DFT results

compound; case; method; remark; result
atomic Ru adsorbed on Ru(0001) precovered with 23.6 B per nm²; 1.02 nm² cell; optB88-vdW//rev-vdW-DF2; "the same calculation in rev-vdW-DF2 missed its lab check on clean surfaces; the layer has a lower arrangement that the search missed; the search may have missed a lower arrangement of the layer"; "formation energy referenced to solid Ru -0.13 eV; coverage-induced change in adsorption energy from the clean surface (positive if weaker) -1.39 eV"
Mo(CO)2 on N-precovered Mo(110) (10.7 N/nm²); 1.12 nm² cell; optB88-vdW//rev-vdW-DF2; "the same calculation in rev-vdW-DF2 missed its lab check on clean surfaces; the surface itself rearranges; the layer has a lower arrangement that the search missed"; "formation energy relative to Mo(s), CH4(g), H2O(g) and H2(g) 2.88 eV; coverage-induced change in adsorption energy from the clean surface (positive if weaker) 1.01 eV"